Computed values

Zn3Sn5S7Se (P3m1) was studied in DFT (PBE), where its formation energy equals -0.4 eV/atom.
Pt2CuAl (P4/mmm) (+3% uniaxial strain along [110], other dimensions held) was studied in MACE-MPA-0 (machine-learned potential), where its energy relative to the unstrained cell equals 12.21 meV/atom and its uniaxial stress, positive in tension equals 8.735 GPa.
AlGaSe3 (C2/m) (in the unit cell of GaAlS3) was studied in PBEsol+D3(BJ), where its calculated smallest direct gap equals 0.975 eV.
TiSi (Cmmm) (biaxially strained by +4.5% in the (010) plane, cell otherwise fixed) was studied in PET-OMat-S (machine-learned potential), where its energy relative to the unstrained cell equals 54.53 meV/atom and its mean in-plane stress, positive in tension equals 11.84 GPa.
Within r2SCAN meta-GGA, SnSiO4 (Cmmm) is found to have a shear modulus (Hill average) of 141.4 GPa, a Young's modulus (Hill average) of 359.2 GPa, a Poisson's ratio (Hill average) of 0.270, a longitudinal speed of sound in a polycrystal of 8.721 km/s and a transverse speed of sound in a polycrystal of 4.894 km/s.
Within Tersoff (force field), hexagonal-diamond Ge ([11-20], [0001] shear strain component = +2.4%) is found to have an energy relative to the unstrained cell of 2.176 meV/atom and a shear stress of 1.280 GPa.
Within HSE06@PBE, a 2D sheet of SnO (-1.5% uniaxial strain along the shortest lattice vector) is found to have an ionization energy of 6.1 eV.
Within r2SCAN meta-GGA, In3AlP2As2 (Fmm2) (Amm2 order with 50% unlike pairs) is found to have a volume of 26 Å³/atom.
Within r²SCAN+rVV10, T2-V5B2Si is found to have a density of states within about 0.4 eV of the Fermi level of 0.428 states/eV per atom.
Zn2SSe (P3m1) was studied in DFT (PBEsol), where its volume equals 21 Å³/atom.
Within r2SCAN meta-GGA, Ta4WC5 (R-3m) (+1.5% biaxial strain in the (0001) plane) is found to have a density of states within about 0.2 eV of the Fermi level of 0.339 states/eV per atom, an energy relative to the unstrained cell of 9.091 meV/atom and a mean in-plane stress, positive in tension of 9.026 GPa.
Sn2CdMgO6 (Cm) (ε = -3% along [100], all other strain components zero) was studied in DFT (PBE), where its mean electron effective mass equals 0.24 m_e.
WSSe (R3m) was studied in PET-OMat-S (machine-learned potential) (remark: doubtful: it includes the strain energy of another functional's geometry), where its formation energy equals -0.6 eV/atom.
Within PBE+D3(BJ), GaInSe2 (R3m) (biaxially strained by +3% in the (0001) plane, cell otherwise fixed) is found to have an energy relative to the unstrained cell of 12.93 meV/atom and a mean in-plane stress, positive in tension of 2.485 GPa.
Within DFT-LDA, TiMg2GeO6 (R3) (uniaxial [0001] strain of +1%) is found to have a hole mass (harmonic mean over directions) of 1.458 m_e, an energy relative to the unstrained cell of 0.657 meV/atom and a uniaxial stress, positive in tension of 2.496 GPa.
Cu3Au-type InPt3 was studied in DFT (PBE), where its density of states within about 0.2 eV of the Fermi level equals 0.748 states/eV per atom, its mean Fermi velocity equals 3.958 10⁵ m/s, its shear modulus (Hill average) equals 67.98 GPa, its Young's modulus (Hill average) equals 183.1 GPa, its elastic constant C11 equals 263.3 GPa and its elastic constant C12 equals 166.6 GPa.